First-principles data

formula & space group & case & functional & remark & net μ$_{spin}$ per cell [μ_B] & maximum local spin moment [μ_B] \\
\hline
In2Al3Sb2As3 & Cm & Si substituting for Sb (next to 1 Al and 3 In), 1 in 6 & HSEsol & doubtful & 0.000 & 0.000 \\
ScInN2 & P4/nmm & neutral Sc vacancy, 32-atom cell & GGA-PBEsol & doubtful & 1.034 & 0.137 \\